DFT results

As<sub>2</sub>Cl<sub>6</sub>O<sub>2</sub> (P2<sub>1</sub>/c) by r²SCAN+rVV10 -> root-mean-square displacement of arsenic atoms along a at 298 K 0.131 angstrom, u<sub>rms</sub>(As) along b at 298 K 0.148 angstrom, As c-axis RMS displacement at 298 K 0.141 angstrom, root-mean-square displacement of oxygen atoms along a at 298 K 0.143 angstrom, u<sub>rms</sub>(O) along b at 298 K 0.140 angstrom, O c-axis RMS displacement at 298 K 0.177 angstrom
lead magnesium tungstate (Pb<sub>2</sub>MgWO<sub>6</sub>) (Pnma) by DFT (r2SCAN) -> root-mean-square displacement of tungsten atoms along a at 298 K 0.066 angstrom, u<sub>rms</sub>(W) along b at 298 K 0.063 angstrom, W c-axis RMS displacement at 298 K 0.066 angstrom, root-mean-square displacement of oxygen atoms along a at 298 K 0.095 angstrom, u<sub>rms</sub>(O) along b at 298 K 0.098 angstrom, O c-axis RMS displacement at 298 K 0.094 angstrom